First-principles data

Y2SO6 [I-42m] by GW (G0W0 from r2SCAN) → calculated band gap 7.56 eV
tetragonal In2GaTe2S [P4mm], P = 1 GPa by r2SCAN+D3(BJ) → volume 27.6 Å³ per atom